First-principles data

compound; space group; case; theory; remark; result
monoclinic ZrO2; P21/c; Ga on Zr's site next to Ta on Zr's site, charge -1, spin 1/2, about C1 symmetry, nucleus: Ta with 7 O at 2.02 to 2.22 Å, part of the defect and with the most spin; DD-PBE0 on HSE06 geometries; -; N↑ − N↓ in the atom's Voronoi cell 0.593 electrons
o-HfO2; Pca21; zirconium on the hafnium site complexed with zirconium on the hafnium site, charge -1, spin 1/2, about C1 symmetry, nucleus: Hf with 7 O at 2.04 to 2.27 Å, 3.52 Å from the atom with the most spin; DD-PBE0 on HSE06 geometries; the electron may be partly the host's own; N↑ − N↓ in the atom's Voronoi cell 0.002 electrons
hexagonal La2O3; P-3m1; nitrogen on the oxygen site complexed with silicon on the lanthanum site, charge -1, spin 1/2, on the O site with 4 La at a mean 2.39 Å, about C1 symmetry, nucleus: Si with 3 O at 1.67 to 1.71 Å, 1 N at 1.70 Å and 1 La at 3.16 Å, part of the defect, 3.92 Å from the atom with the most spin; DD-PBE0 on HSE06 geometries; "this charge is never the stable one; the cell is far too small for this state"; N↑ − N↓ in the atom's Voronoi cell 0.004 electrons
antiferrodistortive SrTiO3; -; nickel on the titanium site, charge -1, spin 1/2, about C1 symmetry, nucleus: Ti with 6 O at 1.89 to 2.04 Å, 3.89 Å from the atom with the most spin; r²SCAN on HSE06 geometries; some of the distortion may be the host's own; N↑ − N↓ in the atom's Voronoi cell 0.003 electrons
wurtzite GaN; P63mc; cadmium on the gallium site complexed with fluorine on the nitrogen site, charge 0, spin 1/2, about C1 symmetry, nucleus: Cd with 3 N at 2.15 to 2.18 Å and 1 F at 2.36 Å, part of the defect, 3.13 Å from the atom with the most spin; DD-PBE0 on HSE06 geometries; this charge is never the stable one; N↑ − N↓ in the atom's Voronoi cell 0.109 electrons
zinc-blende GaAs; F-43m; B on Ga's site next to a vacancy of Ga, charge -1, spin 1, about Cs symmetry, nucleus: Ga with 4 As at 2.44 to 2.50 Å, 4.32 Å from the atom with the most spin, mean of 2 alike; r²SCAN on HSE06 geometries; -; N↑ − N↓ in the atom's Voronoi cell 0.008 electrons
cubic GaP; -; platinum on the gallium site, charge -2, spin 1/2, about Cs symmetry, nucleus: P with 4 Ga at 2.35 to 2.38 Å, 5.87 Å from the atom with the most spin, mean of 4 alike; PBEsol on HSE06 geometries; -; N↑ − N↓ in the atom's Voronoi cell 0.025 electrons
wurtzite AlN; P63mc; Y on Al's site next to Zn on Al's site, charge 0, spin 1/2, about Cs symmetry, nucleus: Y with 5 N at 2.14 to 2.82 Å, part of the defect, 2.17 Å from the atom with the most spin; r²SCAN on HSE06 geometries; -; N↑ − N↓ in the atom's Voronoi cell 0.028 electrons
C-type Y2O3; -; oxygen self-interstitial complexed with an oxygen self-interstitial, charge -1, spin 1/2, about C1 symmetry, nucleus: Y with 7 O at 2.23 to 2.37 Å, 2.26 Å from the atom with the most spin; HSE06; this charge is never the stable one; "N↑ − N↓ in the atom's Voronoi cell -0.009 electrons; PAW-sphere s spin population of the atom -0.002 electrons; spin-up minus spin-down p occupation in the atom's PAW sphere -0.004 electrons; d-orbital spin population in the atom's PAW sphere -0.009 electrons; f-electron spin density integrated over the atomic PAW sphere 0.001 electrons"
β-Si3N4; P63/m; vanadium on the silicon site, charge -1, spin 1, about Cs symmetry, nucleus: Si with 4 N at 1.67 to 1.75 Å, 3.07 Å from the atom with the most spin, mean of 2 alike; PBEsol on HSE06 geometries; -; N↑ − N↓ in the atom's Voronoi cell 0.014 electrons
4H-SiC; P63mc; boron on the silicon site complexed with vanadium on the silicon site, 4H polytype, charge -1, spin 1/2, on the hexagonal site of Si and the quasi-cubic site of Si, about C1 symmetry, nucleus: Si with 4 C at 1.88 to 1.90 Å, 3.01 Å from the atom with the most spin; r²SCAN on HSE06 geometries; -; N↑ − N↓ in the atom's Voronoi cell 0.007 electrons
α-quartz SiO2; -; aluminum on the silicon site complexed with a lithium interstitial, charge -1, spin 1/2, about C1 symmetry, nucleus: Si with 4 O at 1.63 to 1.70 Å and 1 Li at 2.62 Å, 2.65 Å from the atom with the most spin; DD-PBE0 on HSE06 geometries; this charge is never the stable one; N↑ − N↓ in the atom's Voronoi cell 0.189 electrons
α-Al2O3; R-3c; calcium on the aluminum site complexed with zirconium on the aluminum site, charge +1, spin 1/2, about C1 symmetry, nucleus: Al with 6 O at 1.85 to 1.98 Å, 1.87 Å from the atom with the most spin; HSE06; -; "N↑ − N↓ in the atom's Voronoi cell -0.004 electrons; PAW-sphere s spin population of the atom -0.001 electrons; spin-up minus spin-down p occupation in the atom's PAW sphere -0.003 electrons; d-orbital spin population in the atom's PAW sphere -0.001 electrons"
zircon-type HfSiO4; -; aluminum on the silicon site complexed with titanium on the hafnium site, charge 0, spin 1/2, about Cs symmetry, nucleus: Ti with 8 O at 1.93 to 2.31 Å, part of the defect, 2.12 Å from the atom with the most spin; r²SCAN on HSE06 geometries; -; N↑ − N↓ in the atom's Voronoi cell -0.027 electrons
zinc-blende SiGe; F-43m; interstitial Co, an ordered alloy, charge 0, spin 3/2, about Td symmetry, nucleus: Ge with 4 Si at 2.40 to 2.41 Å, 4.86 Å from the atom with the most spin, mean of 4 alike; PBEsol on HSE06 geometries; not a gapped ground state in this method; N↑ − N↓ in the atom's Voronoi cell 0.015 electrons
rutile SnO2; P42/mnm; chromium on the tin site, charge +1, spin 1/2, about D2h symmetry, nucleus: Sn with 6 O at 2.06 to 2.09 Å, 5.87 Å from the atom with the most spin, mean of 4 alike; DD-PBE0 on HSE06 geometries; the ground state is unsure; N↑ − N↓ in the atom's Voronoi cell 0.000 electrons
sinoite (Si2N2O); -; chromium on the silicon site, charge +1, spin 1/2, about C1 symmetry, nucleus: Si with 1 O at 1.61 Å and 3 N at 1.70 to 1.77 Å, 3.0 Å from the atom with the most spin; PBEsol on HSE06 geometries; -; N↑ − N↓ in the atom's Voronoi cell 0.010 electrons
monoclinic Ga2O3; -; tin on the gallium site complexed with a vacant gallium site, charge 0, spin 1, on the Ga site with 4 O at a mean 1.84 Å and the Ga site with 4 O at a mean 1.84 Å, about C2h symmetry, nucleus: Sn with 6 O at 2.03 to 2.06 Å, part of the defect, 3.68 Å from the atom with the most spin; PBEsol on HSE06 geometries; -; N↑ − N↓ in the atom's Voronoi cell -0.001 electrons
diamond cubic Si; Fd-3m; substitutional gold complexed with an iron interstitial, charge 0, spin 3/2, about Cs symmetry, nucleus: Si with 4 Si at 2.34 to 2.35 Å, 4.74 Å from the atom with the most spin, mean of 2 alike; r²SCAN on HSE06 geometries; -; N↑ − N↓ in the atom's Voronoi cell 0.026 electrons
rutile TiO2; P42/mnm; F on O's site next to F on O's site, charge +1, spin 1/2, about C1 symmetry, nucleus: O with 3 Ti at 1.86 to 2.02 Å, 2.02 Å from the atom with the most spin; r²SCAN on HSE06 geometries; this charge is never the stable one; N↑ − N↓ in the atom's Voronoi cell 0.010 electrons
ordered Hf0.5Zr0.5O2; Pc; tungsten on the hafnium site, polar orthorhombic phase, Hf and Zr in alternate (001) planes, charge 0, spin 1, about C1 symmetry, nucleus: W with 7 O at 2.03 to 2.26 Å, part of the defect and with the most spin; DD-PBE0 on HSE06 geometries; -; N↑ − N↓ in the atom's Voronoi cell 1.503 electrons
rutile GeO2; P42/mnm; Rh on Ge's site, charge 0, spin 1/2, about D2h symmetry, nucleus: Rh with 6 O at 1.93 to 1.95 Å, part of the defect and with the most spin; HSE06; -; "N↑ − N↓ in the atom's Voronoi cell 0.691 electrons; PAW-sphere s spin population of the atom 0.003 electrons; spin-up minus spin-down p occupation in the atom's PAW sphere 0.001 electrons; d-orbital spin population in the atom's PAW sphere 0.683 electrons"
diamond-cubic Ge; Fd-3m; In on Ge's site next to a vacancy of Ge, at the measured lattice, charge -2, spin 1/2, about C2h symmetry, nucleus: Ge with 4 Ge at 2.44 to 2.45 Å, 4.13 Å from the atom with the most spin, mean of 4 alike, the lower in isotropic coupling's size of 2 such; HSE06; "probably depends on the cell's size; sensitive to the k-mesh"; "N↑ − N↓ in the atom's Voronoi cell 0.020 electrons; PAW-sphere s spin population of the atom 0.001 electrons; spin-up minus spin-down p occupation in the atom's PAW sphere 0.012 electrons; d-orbital spin population in the atom's PAW sphere 0.001 electrons"